First-principles data

| Crystal | System | Functional | Remark | log10 of the forward prefactor in s⁻¹ at 250 °C, with the adsorbed state as the initial state | log10 of the first-order rate constant for reaction of the adsorbed species, in s⁻¹, at 250 °C |
|---|---|---|---|---|---|
| amorphous HfO2 with 6.7 OH per nm² | reaction O-H* + Hf(NMe2)4 → O-Hf(NMe2)3* + HNMe2 (Hf(NMe2)4 = tetrakis(dimethylamido)hafnium) at a full inhibitor layer of octylphosphonic acid (bound by OctPO3H2 + OH* → PC8H17O3* + H* + H2O; 5.0 per nm²), 1.19 nm² cell, gas at 10 Pa | transition-state theory on r²SCAN+rVV10 | not checked against measurements; from a constrained structure, not a true saddle; one patch of a glass that a learned potential made; the reference layer relaxed to a lower form; with estimated vibrations | 9.9 | -138.7 |